1. hydroxylated wurtzite ZnO(10-10), with 3.0 terminal OH, 3.0 bridging OH and 3.0 H2O per nm², etch step *Zn + *OH + HF(g) → *Zn-F + H2O(g) (HF turning OH into H2O), lateral cell size: 1.34 nm²: r2SCAN+rVV10 length of the newly formed Zn–F bond in the product 1.92 Å